Calculated properties

Ti4In2SiO (P-3m1, No. 164) by MACE-MPA-0 (machine-learned potential) -> K0 111 GPa
L12 TiNi3 (Pm-3m) by SevenNet-l3i5 (machine-learned potential) -> K0 224 GPa
LiCaBi (F-43m) by MACE-MPA-0 (machine-learned potential) -> K0 30 GPa
TiN (Fm-3m), on the lattice of ZrN by MACE-MPA-0 (machine-learned potential) -> K0 93 GPa [measured: unstrained TiN (cubic, Fm-3m): bulk modulus = 325 GPa]